First-principles data

At the DFT-r2SCAN level, the cesium lead fluoride Cs2PbF6 [Fm-3m] (under an applied pressure of 1 GPa) shows a mean atomic volume of 20.6 Å³/atom.